Calculated properties

1. BaMgLa2O5 (Immm): GGA-PBEsol (remark: without LO-TO splitting) highest phonon wavenumber at q = 0 (without LO–TO splitting) 714 1/cm
2. Cu1 Ru7 (Cmm2, No. 35): GFN1-xTB (tight binding) (remark: without LO-TO splitting) highest phonon wavenumber at q = 0 (without LO–TO splitting) 207 1/cm
3. As2 Ba3 Bi1 (P-62m, No. 189): PET-OMAD-S+D3(BJ) (machine-learned potential) (remark: without LO-TO splitting) highest phonon wavenumber at q = 0 (without LO–TO splitting) 193 1/cm
4. Cu1 Fe1 N1 (P4/nmm, No. 129), at a pressure of 12 GPa: GGA-PBEsol (remark: without LO-TO splitting) highest phonon wavenumber at q = 0 (without LO–TO splitting) 483 1/cm